Zn4S2SeTe in P3m1, neutral point defect V_Zn (site 1 of 8), 48-atom cell, chemical potentials of the pure elements | DFT-PBEsol | formation energy: 1.87 eV
Cd2GeAs4 in Pnma, point defect Cu_Cd, 1 in every 8 substituted | DFT-PBEsol | substitution energy: 0.53 eV
InAgBaP2 (001) in C2/m, d_slab = 9.1 Å | DFT-HSE06 | mean distance to the nearest neighbour: 2.661 Å | distance between the film's outermost nuclei: 6.222 Å | shortest distance between two atoms: 2.522 Å
Hf2S in P63/mmc, point defect Au_Hf, 1 in every 16 substituted | DFT (LDA) (remark: doubtful: it includes the strain energy of another functional's geometry) | substitution energy: 1.12 eV
Cd2BiSbAs2O10 in P1 | DFT-r2SCAN | mean electron effective mass: 1.15 electron masses
Zn3CdSe2Te2 (11-20) in R3m, d_slab = 6.3 Å | DFT-r2SCAN | electron affinity: 3.56 eV
ZrTaIr2Si2 in P21/m, Sc substituting for Ta, 1 in 4 | DFT-r2SCAN | density of states within about 0.4 eV of the Fermi level: 0.456 states/eV per atom
AgIrRu6 in P4/mmm, neutral point defect V_Ir, supercell size: 32 atoms | r2SCAN+SOC | density of states within about 0.4 eV of the Fermi level: 1.293 states/eV per atom
VCr3Ru4 in Im-3m | DFT-r2SCAN | volume: 13.4 Å³ per atom
ZrSc4Mg (101) in P4/mmm, d_slab = 12.4 Å | DFT-r2SCAN | mean distance to the nearest neighbour: 3.109 Å | distance between the film's outermost nuclei: 11.29 Å | shortest distance between two atoms: 3.005 Å
ZnCaO2 in P3121 | r2SCAN+D3(BJ) | hole mass (harmonic mean over directions): 3.720 m_e
NiTeO4 in P21/c, point defect F_O (next to 2 Ni and 1 Te), 1 in every 24 substituted | r2SCAN+rVV10 | net spin moment of the cell: 0.945 μB | largest spin moment on one atom: 1.692 μB
FrCuAs in C2/m, (110) surface, 11.9 Å film | DFT-PBEsol | work function: 3.84 eV
B2 InRh, point defect Ge_In, 1 in every 16 substituted | vdW-DF-cx | density of states within about 0.4 eV of the Fermi level: 0.555 states/eV per atom
Hf4NiSn in P4/mcc, (101) surface, 6.3 Å film | vdW-DF3-opt2 | computed band gap: 0.00 eV
Cd2Th (11-20) in P6/mmm, d_slab = 12.5 Å | r2SCAN+D3(BJ)-ATM | surface energy: 1.15 J/m²
Pt2CoRh (11-20) in R-3m, d_slab = 8.1 Å | HSEsol (remark: doubtful) | work function: 4.79 eV
Ba2FeTaO6 in P4/mmm, neutral Fe-on-Ba antisite, 30-atom cell | DFT-PBEsol (remark: not the ground state) | density of states within about 0.4 eV of the Fermi level: 0.298 states/eV per atom | spin polarisation near the Fermi level: -53.31 % | net spin moment of the cell: 16.2 μB | largest spin moment on one atom: 3.468 μB
Cd4HgS3Te2 in Cm, (010) surface, 4.3 Å film | HISS | computed smallest direct gap: 3.092 eV
SrAg2In5 in Immm, (100) surface, 11.0 Å film | DFT-PBEsol | surface energy: 0.67 J/m²
ordered Zn0.75Cd0.25Se2 in R-3 | DFT (LDA) | hole mass (harmonic mean over directions): 0.333 m_e | energy of mixing from CdSe2 and ZnSe2 in the Pa-3 structure: 2.894 meV/atom
TiTaSb in I4/mmm | DFT-PBEsol | density of states within about 0.2 eV of the Fermi level: 0.624 states/eV per atom
In8Se7S in P3m1, neutral F interstitial, 48-atom cell | r2SCAN+D3(BJ) (remark: doubtful: the moment doesn't fit the electron count, so bands are partly filled on this k-mesh) | net spin moment of the cell: 0.556 μB | largest spin moment on one atom: 0.046 μB
InSiTeS2, sheet | DFT-r2SCAN | electron affinity: 4.29 eV
BeNa2GeCl6 in R3 | MACE-MPA-0 (machine-learned potential) | bulk modulus: 14 GPa
Al4Se3S3 in Cm | optB88-vdW | mean electron effective mass: 0.57 electron masses
Ca2N in R-3m, neutral O interstitial, 36-atom cell | DFT-PBEsol | density of states within about 0.4 eV of the Fermi level: 0.286 states/eV per atom
Bi3Ba5 in P63/mcm | optB88-vdW | density of states within about 0.4 eV of the Fermi level: 0.476 states/eV per atom
Sr5As3 in P63/mcm, point defect La_Sr (14-fold site), 1 in every 30 substituted | HISS | density of states within about 0.4 eV of the Fermi level: 0.193 states/eV per atom
GaPdMg (10-10) in P-62m, d_slab = 8.5 Å | r2SCAN+SOC | work function: 4.25 eV
AlInCu2Te4 (100) in I-42m, d_slab = 15.2 Å | optPBE-vdW (remark: doubtful: it includes the strain energy of another functional's geometry) | surface energy: 0.53 J/m²
SnZnO2 in Pm, (010) surface, 5.1 Å film | HSE03 | computed band gap: 2.04 eV